Simulation summary

With HSE06, we obtain for Mg on Si's site in 3C-SiC [F-43m] (3C polytype, charge +1, spin 3/2, about Td symmetry, nucleus: Si with 4 C at 1.88 to 1.89 Å, 3.42 Å from the atom with the most spin, mean of 12 alike) (remark: the isotropic part lacks core polarization) a smallest-magnitude principal value of the ²⁹Si hyperfine tensor of 1.19 MHz, an intermediate-magnitude principal value of the ²⁹Si hyperfine tensor of 1.45 MHz and a ²⁹Si principal hyperfine coupling constant of largest magnitude of 1.56 MHz.

With HSE06, we obtain for the (Se_Si + As_Si) complex in silicon-I (charge 0, spin 1/2, about C3v symmetry, nucleus: Si with 4 Si at 2.35 to 2.36 Å, 3.86 Å from the atom with the most spin, mean of 3 alike) (remark: probably depends on the cell's size; the isotropic part lacks core polarization) a smallest-magnitude principal value of the ²⁹Si hyperfine tensor of -15.4 MHz, an intermediate-magnitude principal value of the ²⁹Si hyperfine tensor of -15.6 MHz and a ²⁹Si principal hyperfine coupling constant of largest magnitude of -17.8 MHz.